DFT results

β-CuNa$_2$P$_2$O$_7$ / r²SCAN+U / mean Bader basin volume (Na) 8.4 Å³ / mean Bader basin volume (Cu) 13.6 Å³ / mean Bader basin volume (P) 2.8 Å³ / mean Bader basin volume (O) 16.6 Å³
C$_8$H$_6$Br$_3$NO (Pca2$_1$) / r²SCAN+rVV10 / mean Bader basin volume (C) 10.2 Å³ / mean Bader basin volume (H) 6.1 Å³ / mean Bader basin volume (O) 16.9 Å³ / mean Bader basin volume (N) 14.1 Å³ / mean Bader basin volume (Br) 34.7 Å³
LaAg5Al2 (Immm) / DFT (r2SCAN) / mean Bader basin volume (La) 24.2 Å³ / mean Bader basin volume (Ag) 22.5 Å³ / mean Bader basin volume (Al) 12.2 Å³
MgLiCl$_3$ (C2/m) / DFT (r2SCAN) / mean Bader basin volume (Li) 3.7 Å³ / mean Bader basin volume (Mg) 5.5 Å³ / mean Bader basin volume (Cl) 31.0 Å³
CuHf$_3$ (Pm$\bar{3}$n) / DFT (r2SCAN) / mean Bader basin volume (Hf) 18.7 Å³ / mean Bader basin volume (Cu) 21.1 Å³
Ba2InUO6 (I4/m) / r²SCAN+U / mean Bader basin volume (Ba) 23.3 Å³ / mean Bader basin volume (In) 11.4 Å³ / mean Bader basin volume (U) 14.7 Å³ / mean Bader basin volume (O) 14.1 Å³
CrMo$_3$ (Cmmm) / DFT (r2SCAN) / mean Bader basin volume (Mo) 15.8 Å³ / mean Bader basin volume (Cr) 12.6 Å³
TcO$_2$F$_3$ (P$\bar{1}$) / r²SCAN+rVV10 / mean Bader basin volume (Tc) 8.7 Å³ / mean Bader basin volume (O) 16.0 Å³ / mean Bader basin volume (F) 14.0 Å³
ZnSb (P21/c) / r²SCAN+rVV10 / mean Bader basin volume (Zn) 17.6 Å³ / mean Bader basin volume (Sb) 32.7 Å³
C$_{26}$H$_{36}$N$_2$O$_{12}$Zn$_3$ (P$\bar{1}$) / r²SCAN+rVV10 / mean Bader basin volume (N) 13.8 Å³ / mean Bader basin volume (H) 6.5 Å³ / mean Bader basin volume (Zn) 10.1 Å³ / mean Bader basin volume (C) 8.9 Å³ / mean Bader basin volume (O) 15.9 Å³
Al$_2$RhCoFe$_2$Hf$_2$ (P$\bar{4}$m2) / DFT (r2SCAN) / mean Bader basin volume (Hf) 12.3 Å³ / mean Bader basin volume (Fe) 16.1 Å³ / mean Bader basin volume (Co) 17.4 Å³ / mean Bader basin volume (Rh) 21.9 Å³ / mean Bader basin volume (Al) 7.3 Å³
ZnFe$_2$Cr (Cmmm) / DFT (r2SCAN) / mean Bader basin volume (Cr) 11.2 Å³ / mean Bader basin volume (Fe) 12.1 Å³ / mean Bader basin volume (Zn) 12.5 Å³
La6Bi2Sb3Te (C2/m) / r²SCAN+rVV10 / mean Bader basin volume (La) 24.8 Å³ / mean Bader basin volume (Bi) 46.7 Å³ / mean Bader basin volume (Sb) 45.1 Å³ / mean Bader basin volume (Te) 44.5 Å³
Ag12Au3In (P4/mmm) / DFT (r2SCAN) / mean Bader basin volume (Ag) 16.9 Å³ / mean Bader basin volume (Au) 20.0 Å³ / mean Bader basin volume (In) 18.2 Å³
SnInSr$_2$N (P2$_1$/m) / r²SCAN+rVV10 / mean Bader basin volume (Sr) 20.6 Å³ / mean Bader basin volume (In) 27.3 Å³ / mean Bader basin volume (Sn) 45.9 Å³ / mean Bader basin volume (N) 21.1 Å³
NbY$_6$O$_{12}$ (R$\bar{3}$) / DFT (r2SCAN) / mean Bader basin volume (Y) 12.4 Å³ / mean Bader basin volume (Nb) 9.1 Å³ / mean Bader basin volume (O) 14.5 Å³
silver hexafluorotantalate (C2/m) / DFT (r2SCAN) / mean Bader basin volume (Ag) 20.8 Å³ / mean Bader basin volume (Ta) 8.7 Å³ / mean Bader basin volume (F) 16.1 Å³
RuPaAsH (P4/nmm) / DFT (r2SCAN) / mean Bader basin volume (Pa) 19.1 Å³ / mean Bader basin volume (Ru) 15.8 Å³ / mean Bader basin volume (As) 17.3 Å³ / mean Bader basin volume (H) 6.0 Å³
HfNi2B4 (Immm) / DFT (r2SCAN) / mean Bader basin volume (Hf) 10.5 Å³ / mean Bader basin volume (Ni) 10.1 Å³ / mean Bader basin volume (B) 7.9 Å³
Al$_7$PdSr$_2$ (P$\bar{4}$m2) / DFT (r2SCAN) / mean Bader basin volume (Sr) 19.3 Å³ / mean Bader basin volume (Pd) 28.9 Å³ / mean Bader basin volume (Al) 21.0 Å³
YNiSiN (P4/nmm) / DFT (r2SCAN) / mean Bader basin volume (Y) 13.6 Å³ / mean Bader basin volume (Ni) 13.5 Å³ / mean Bader basin volume (Si) 11.2 Å³ / mean Bader basin volume (N) 15.8 Å³
YPb$_2$TlBr$_8$ (P2/m) / r²SCAN+rVV10 / mean Bader basin volume (Tl) 31.7 Å³ / mean Bader basin volume (Pb) 26.0 Å³ / mean Bader basin volume (Y) 14.9 Å³ / mean Bader basin volume (Br) 40.5 Å³
Al$_6$Ga$_{12}$Cu (R$\bar{3}$) / DFT (r2SCAN) / mean Bader basin volume (Cu) 14.1 Å³ / mean Bader basin volume (Ga) 21.1 Å³ / mean Bader basin volume (Al) 12.7 Å³
Ca2Cr3O8 (P-1) / r²SCAN+U / mean Bader basin volume (Ca) 12.2 Å³ / mean Bader basin volume (Cr) 6.9 Å³ / mean Bader basin volume (O) 13.4 Å³
VNi3Zn2 (P4/mmm) / DFT (r2SCAN) / mean Bader basin volume (V) 10.1 Å³ / mean Bader basin volume (Ni) 12.4 Å³ / mean Bader basin volume (Zn) 11.2 Å³
silicon arsenide (R$\bar{3}$m) / r²SCAN+rVV10 / mean Bader basin volume (Si) 15.2 Å³ / mean Bader basin volume (As) 30.3 Å³
NiFe$_2$W (I$\bar{4}$m2) / DFT (r2SCAN) / mean Bader basin volume (W) 14.6 Å³ / mean Bader basin volume (Fe) 11.1 Å³ / mean Bader basin volume (Ni) 11.7 Å³
RuBaSb$_2$ (Cmcm) / r²SCAN+rVV10 / mean Bader basin volume (Ba) 26.7 Å³ / mean Bader basin volume (Ru) 21.9 Å³ / mean Bader basin volume (Sb) 29.9 Å³
AuCu II / DFT (r2SCAN) / mean Bader basin volume (Cu) 11.1 Å³ / mean Bader basin volume (Au) 18.0 Å³
Ag$_2$Cu$_7$ (I4/mmm) / DFT (r2SCAN) / mean Bader basin volume (Cu) 11.7 Å³ / mean Bader basin volume (Ag) 16.4 Å³
Pd5Pt5Cu2 (C2/m) / DFT (r2SCAN) / mean Bader basin volume (Pd) 14.3 Å³ / mean Bader basin volume (Pt) 16.4 Å³ / mean Bader basin volume (Cu) 10.6 Å³
Ta$_2$Mn$_4$O$_9$ (P$\bar{3}$c1) / r²SCAN+U / mean Bader basin volume (Mn) 10.1 Å³ / mean Bader basin volume (Ta) 9.3 Å³ / mean Bader basin volume (O) 13.0 Å³